Simulation summary

| Compound | Space group | Functional | Relative permittivity εr (electronic contribution, averaged over directions) | Direction-averaged n(0) | Linear birefringence (e-ray index minus o-ray index) |
|---|---|---|---|---|---|
| KTaF6 | Fm-3m | PBEsol+D3(BJ)-ATM | 1.752 | 1.324 | 0.000 |